Simulation summary

formula	symmetry	case	theory	remark	result	lab value
ordered MoS0.5Te1.5	P3m1	-	rev-vdW-DF2	-	unit cell dimension a 3.439 angstrom; c lattice constant 13.61 angstrom; volumetric mass density 7.232 g/cm^3; mean nearest-neighbour distance 2.632 angstrom	-
B7N6As	I-4m2	-	GFN1-xTB (tight binding)	-	atomic volume 7.1 A^3/atom	-
wurtzite SiC	-	(0001) in-plane biaxial strain of -0.75%	DFT (PBE)	-	calculated band gap 2.21 eV	unstrained SiC (2H, P63mc): band gap = 3.2 eV
MgCdZn2Se4	Cm	-	DFT (PBEsol)	-	wavenumber of the lowest-lying optical phonon at the Brillouin zone centre (negative if imaginary) 38.36 cm⁻¹	-
cubic ZnS	-	-	r2SCANh	-	calculated direct band gap 3.496 eV	band gap = 3.84 eV (β, zincblende)
PbBiInTe4	I-4m2	-	DFT (r2SCAN)	-	atomic volume 35.5 A^3/atom	-
MoTe2	-	sheet	DFT (PBEsol)	-	CBM depth below vacuum 3.73 eV	-
SnGeSeTe	Pmn21	+2% uniaxial strain along [001]	TASK	-	calculated direct band gap 1.223 eV	-
Pb3SnTi2O9	Cmmm	-	LDA+U	-	calculated direct band gap 2.616 eV	-
ScB2N3	C2/m	-	rVV10	-	ΔEf -1.02 eV per atom	-
1T-HfSe2	P-3m1	(0001) in-plane biaxial strain of -1.6%	PBE+D3(BJ)	doubtful: the gap is so narrow that the bands may be crossed or inverted	calculated band gap 0.04 eV	unstrained HfSe2 (P-3m1): band gap = 1.1 eV
AlP	R-3m	lattice parameters set to GaP values	DFT (PBE)	-	mean nearest-neighbour distance 2.305 angstrom; average distance from the Al site to its 4 nearest neighbors 2.431 angstrom	-
ZrWO5	Pm	(100) in-plane biaxial strain of -1.5%	DFT (PBEsol)	-	unit cell dimension a 3.904 angstrom; lattice constant b 3.724 angstrom; c lattice constant 6.457 angstrom; volumetric mass density 6.330 g/cm^3; mean nearest-neighbour distance 1.881 angstrom; minimum distance from O to its nearest neighbors 1.778 angstrom	-
LuGa3Te4	I422	-	r2SCAN+rVV10	-	DOS within ~0.2 eV of EF 0.328 states/eV per atom	-
olivine-type LiMnAsO4	-	-	hybrid DFT (HSE06)	not the ground state	maximum site-projected spin moment 4.261 μ_B	-
Ni2MnIn	Pm-3m	-	SevenNet-0 (machine-learned potential)	-	G_VRH 20.87 GPa; modulus of elasticity (Hill average) 59.12 GPa; max. Γ phonon freq. (computed cell) 216.9 cm⁻¹; total-energy difference E − E(ordered Fm-3m) 40.90 meV/atom; polycrystalline Poisson's ratio ν (Hill average) 0.416; longitudinal sound speed in the polycrystalline material 4.136 km s⁻¹	-
TiVO4	Cm	-	DFT (LDA)	-	maximum site-projected spin moment 0.940 μ_B	-
Sr2ZrTiO6	I4/m	at 1.5 GPa	TPSS	-	calculated band gap 2.97 eV	-
CaMnC2O6	R-3	-	mBJ	doubtful	orientationally averaged effective hole mass (harmonic average) 5.545 mₑ	-
TiTa2Co9	P4/mmm	at 10 GPa	DFT (PBEsol)	-	atomic volume 10.9 A^3/atom	-
Sc2InAl3Mg3O12	Cm	(001) in-plane biaxial strain of +1.5%	DFT (r2SCAN)	-	unit cell dimension a 5.724 angstrom; lattice constant b 9.914 angstrom; c lattice constant 8.424 angstrom; volumetric mass density 3.927 g/cm^3; mean nearest-neighbour distance 1.933 angstrom; minimum distance from O to its nearest neighbors 1.830 angstrom	-
W2CoNi	P4/mmm	on the lattice of Fe2CoNi	DFT (PBE)	-	DOS within ~0.2 eV of EF 1.161 states/eV per atom	-
W3MoS6Se2	Imm2	+2% biaxial strain in the (010) plane, other dimensions held	DFT (LDA)	-	conduction-band effective mass 0.51 mₑ	-
Mo2S2SeTe	P3m1	-2% uniaxial deformation along [0001]	PBE+D2	-	atomic volume 20.1 A^3/atom	-